Calculated properties

At the harmonic transition-state theory on RPBE//rev-vdW-DF2 level, the reaction SiH2I2* → SiHI2* + H* on Si-terminated C49-TiSi2(021) (axes a < c < b) (remark: it probably has a faster way to split; the saddle is mainly another motion than the bond's breaking; further bonds break past the saddle) shows a log10 of the reaction probability per collision from the gas (300 °C) of -10.1.

At the harmonic transition-state theory on optB88-vdW//rev-vdW-DF2 level, HCl decomposition (HCl* → Cl* + H*) over I-modified Rh(111) with 6.0 I adatoms per nm² (simulation cell of 1.01 nm² in the surface plane) (remark: the same calculation in rev-vdW-DF2 missed its lab check on clean surfaces' barriers; any barrier to entering the layer is left out) shows a log10 of the reaction probability per collision from the gas (300 °C, if the layer doesn't block it) of -0.2.

At the harmonic transition-state theory on rev-vdW-DF2 level, the reaction Ru(PhEt)(chd)* → Ru(chd)* + PhEt* on Ru(0001) precovered with 0.6 PhEt per nm² (1.59 nm² cell, PhEt: ethylbenzene, chd: 1,3-cyclohexadiene) (remark: this method missed its lab check on clean surfaces' barriers; any barrier to entering the layer is left out; DFT didn't follow the whole path; may be too fast, as any rise to the separated fragments isn't counted) shows a log10 of the reaction probability per collision from the gas (300 °C, if the layer doesn't block it) of 0.0.

At the harmonic transition-state theory on RPBE//rev-vdW-DF2 level, the reaction Mo((CH3)3CN)2(N(CH3)2)2* → Mo((CH3)3CN)2(CH3NCH2)(N(CH3)2)* + H* on Mo(110) precovered with 4.6 O per nm² (simulation cell of 1.75 nm² in the surface plane) (remark: may be too fast, as any rise to the separated fragments isn't counted) shows a log10 of the reaction probability per collision from the gas (300 °C, if the layer doesn't block it) of -18.6.

According to harmonic transition-state theory on r2SCAN+rVV10//rev-vdW-DF2, the reaction Cu(hfac)2* → Cu(hfac)* + hfac* on Al-terminated θ-CuAl2(001) precovered with 1.1 hfac per nm² (1.83 nm² cell, hfac: hexafluoroacetylacetonate) (remark: the same calculation in rev-vdW-DF2 missed its lab check on clean surfaces' barriers; the layer rearranges into a higher form than its reference, and a lower one may exist; only an estimate, as no saddle converged; may be too fast, as any rise to the separated fragments isn't counted) has a log10 of the reaction probability per collision from the gas (300 °C, if the layer doesn't block it) of 0.0.

According to harmonic transition-state theory on r2SCAN+rVV10//rev-vdW-DF2, H atom transfer from adsorbed Si$_{3}$H$_{8}$ to the Si-terminated CoSi$_{2}$(111) surface, leaving SiH$_{3}$SiH$_{2}$SiH$_{2}$* (remark: the same calculation in rev-vdW-DF2 missed its lab check on barriers; the saddle is mainly another motion than the bond's breaking) has a log10 of the reaction probability per collision from the gas (300 °C) of -1.7.

According to harmonic transition-state theory on optB88-vdW//rev-vdW-DF2, the reaction Mo(N(CH3)2)4* → Mo(N(CH3)2)3* + N(CH3)2* on Si-terminated tetragonal MoSi2(112) precovered with 6.1 Cl per nm² (simulation cell of 1.65 nm² in the surface plane) (remark: the same calculation in rev-vdW-DF2 missed its lab check on clean surfaces' barriers; the surface itself rearranges; the layer rearranges into a higher form than its reference, and a lower one may exist; the search may have missed a lower arrangement of the layer; may include a further rebuilding of the surface; any barrier to entering the layer is left out; may be too fast, as any rise to the separated fragments isn't counted) has a log10 of the reaction probability per collision from the gas (300 °C, if the layer doesn't block it) of -11.8.

At the harmonic transition-state theory on rev-vdW-DF2 level, the reaction Si2Cl6* → 2 SiCl3* on Si-terminated NbSi2(10-12) precovered with 3.9 CH3O per nm² (simulation cell of 1.53 nm² in the surface plane) (remark: this method missed its lab check on clean surfaces' barriers; the surface itself rearranges; the layer rearranges into a higher form than its reference, and a lower one may exist; only an estimate, as no saddle converged; may be too fast, as any rise to the separated fragments isn't counted) shows a log10 of the reaction probability per collision from the gas (300 °C, if the layer doesn't block it) of -5.2.

At the harmonic transition-state theory on rev-vdW-DF2 level, the reaction H2* → 2 H* on Al/Sc-terminated Al3Sc(111) precovered with 13.8 N per nm² (1.16 nm² cell) (remark: this method missed its lab check on clean surfaces' barriers; the surface itself rearranges; counts from the reactant's rearranged layer; the layer is metastable) shows a log10 of the reaction probability per collision from the gas (300 °C, if the layer doesn't block it) of -8.0.

According to harmonic transition-state theory on optB88-vdW//rev-vdW-DF2, the H-transfer step from adsorbed AlH$_{2}$Cl to the Ir(111) surface, AlH$_{2}$Cl* → AlHCl* + H* (remark: the same calculation in rev-vdW-DF2 missed its lab check on barriers) has a log10 of the reaction probability per collision from the gas (300 °C) of 0.0.

According to harmonic transition-state theory on rev-vdW-DF2, the reaction RuO4* → RuO3* + O* on Al-terminated RuAl(100) precovered with 2.8 CH3CH(CH2)CH3 per nm² (simulation cell of 1.07 nm² in the surface plane) (remark: this method missed its lab check on clean surfaces' barriers; the barrier may be too high, as the path starts above the reactants' lowest state; no saddle, and the path may rise further; may be too fast, as any rise to the separated fragments isn't counted) has a log10 of the reaction probability per collision from the gas (300 °C, if the layer doesn't block it) of 0.0.

According to harmonic transition-state theory on rev-vdW-DF2, the reaction Al(CH3CH(CH2)CH3)3* → Al(CH3CH(CH2)CH3)2* + CH3CH(CH2)CH3* on Al/Ni-terminated NiAl(110) precovered with 1.8 (Cp) per nm² (1.64 nm² cell) (remark: this method missed its lab check on clean surfaces' barriers; the saddle has no imaginary mode on a rigid slab; getting through the layer probably has a higher barrier; may be too fast, as any rise to the separated fragments isn't counted) has a log10 of the reaction probability per collision from the gas (300 °C, if the layer doesn't block it) of -1.3.

According to harmonic transition-state theory on r2SCAN+rVV10//rev-vdW-DF2, Si$_{2}$H$_{6}$* → SiH$_{3}$SiH$_{2}$* + H* on Ru/Si-terminated RuSi(110) with the CsCl structure (remark: the same calculation in rev-vdW-DF2 missed its lab check on barriers; it probably has a faster way to split) has a log10 of the reaction probability per collision from the gas (300 °C) of 0.0.

At the harmonic transition-state theory on optB88-vdW//rev-vdW-DF2 level, Br atom transfer from adsorbed TiBr$_{4}$ to the Al-terminated Al$_{3}$Ti(110) surface, leaving TiBr$_{3}$* (remark: the same calculation in rev-vdW-DF2 missed its lab check on barriers; no saddle was found on the path) shows a log10 of the reaction probability per collision from the gas (300 °C) of 0.0.